Q: What does PBEsol give for Pb5HgS6 (C2/m) (-0.8% biaxial strain in the (001) plane)?
A: The calculated smallest valence-to-conduction band gap at the same k-point is 0.620 eV.

Task: estimate the HSE06 result for Ba<sub>2</sub>NiPtO<sub>6</sub> (P3m1, trigonal).
Answer: calculated smallest valence-to-conduction band gap at the same k-point 2.451 eV

Q: What does r2SCAN give for Sr<sub>3</sub>Ga<sub>3</sub>Ge<sub>2</sub>TaO<sub>14</sub> (P321, trigonal) ((0001) in-plane biaxial strain of +3%, no out-of-plane cell relaxation)?
A: The electron effective mass is 0.42 m₀.

Task: estimate the MEAM (force field) result for W4Ni (I4/m) (-2% biaxial strain in the (001) plane) (remark: doubtful: it relaxed to a cell whose proportions differ from the given one's by over 8%).
Answer: average volume per atom 14 Å^3/atom

Q: What does GLLB-SC give for ordered MgHf<sub>0.5</sub>Zr<sub>0.5</sub>N<sub>2</sub> (P2/m, monoclinic) (-2% (001) biaxial strain)?
A: The calculated E<sub>gap</sub> is 2.5 eV.

Q: What does PBEsol give for Au6Sn5 (C2/c) (-0.75% biaxial strain in the (001) plane)?
A: The average volume per atom is 22 Å^3/atom.

Q: What does HSE06+D3 give for AlSeCl (Pmmn, orthorhombic)?
A: The calculated smallest valence-to-conduction band gap at the same k-point is 2.327 eV.

Task: estimate the r2SCAN result for ordered In<sub>0.5</sub>Ga<sub>0.5</sub>As (Pmm2, orthorhombic) (remark: doubtful).
Answer: average v<sub>F</sub> 10.70 10⁵ m/s

Task: estimate the AM05+SOC result for FePdNi (P-6m2, hexagonal).
Answer: magnetic moment 1.3 μB/atom

Q: What does PBEsol give for ZrVSb (I4/mmm, tetragonal)?
A: The bulk modulus K is 138 GPa.

Task: estimate the LDA result for Ta<sub>4</sub>RuCo<sub>4</sub>Ni (P4/mmm, tetragonal) (remark: doubtful: it includes the strain energy of another functional's geometry).
Answer: ΔE<sub>f</sub> -0.1 eV per atom

Q: What does PBEsol give for IrGa2O6 (Pnnm) (+2% uniaxial strain along [100])?
A: The N(E) within ~0.4 eV of E<sub>F</sub> is 0.497 states/eV per atom, the total energy per atom referenced to zero strain is 0.894 meV atom⁻¹ and the σ<sub>uniaxial</sub> (tensile > 0) is 1.624 GPa.

Task: estimate the HSE12s result for Rh<sub>2</sub>Mg<sub>3</sub> (P-3m1, trigonal) (lattice fixed to that of Rh<sub>2</sub>In<sub>3</sub>).
Answer: N(E) within ~0.2 eV of E<sub>F</sub> 0.264 states/eV per atom

Q: What does SevenNet-0 (machine-learned potential) give for Ga<sub>6</sub>P<sub>2</sub>BiSb<sub>3</sub> (P3m1, trigonal)?
A: The lowest optical-branch frequency at the BZ center (negative for an imaginary mode) is 23.67 cm^-1.

Q: What does r2SCAN give for LaZnAl<sub>2</sub>Si (I4mm, tetragonal)?
A: The lattice parameter along the a axis is 4.250 Å, the c-axis length is 10.72 Å, the calculated density is 4.910 g/cm³ and the ⟨d<sub>NN</sub>⟩ is 2.643 Å.

Q: What does HSE06 give for ScTe (P63/mmc) (+0.75% biaxial strain in the (10-10) plane)?
A: The calculated E<sub>gap</sub> is 0.0 eV.